First-principles data

When an orthorhombic (Pca2_1) Hf0.5Zr0.5O2(001) ferroelectric capacitor with Ti-terminated TiN(111) electrodes at zero bias (8 cation planes thick, ordered alloy, rock-salt TiN strained to fit the film, abrupt single-domain model, polarization counted from cubic fluorite, with 1/2 O added and 1/2 H added for each outermost cation at its top interface, polarized toward the top interface) is calculated with PBEsol on r2SCAN+rVV10 geometries (remark: not checked against measurements; the reference film became distorted at an interface; includes any change in the interface's reconstruction), the stoichiometric-to-hydroxylated interface energy change, referenced to O2 and H2 at 0 K, uncorrected is -5.84 eV per OH added.